First-principles data

formula  symmetry  system  functional  result
Fe$_{2}$Ni$_{3}$  Cmmm  -  r²SCAN  ΔE$_{f}$ -0.1 eV/atom
ordered In$_{0.25}$Ga$_{0.75}$Sb  P-43m  -  r²SCAN+rVV10  shear elastic modulus 30 GPa; E-modulus 77 GPa
ZnGaAsS  Pmn2$_{1}$  -  r²SCAN  magnetic moment per atom 0.0 μ_B/atom
YPt2Si  Pnma  (110) surface  learned potential, on a structure that it relaxed and DFT didn't  ΔE_H* (MLFF energy and relaxation, not DFT-relaxed) -0.71 eV
TiV$_{2}$N  I4/mmm  -  r²SCAN  bulk elastic modulus 230 GPa
Ta$_{8}$Rh  R-3  -  r²SCAN  shear elastic modulus 64 GPa; E-modulus 175 GPa
Sr$_{2}$HfO$_{4}$  P4$_{2}$/ncm  Sb replacing Hf  r²SCAN, against HSE06's band edges  donor level below the CBM 1.29 eV; deepest defect transition level, from the nearer of the VBM and CBM 1.29 eV
Zn3CoFe8O16  P-4m2  -  HSE06  magnetic moment per atom 0.0 μ_B/atom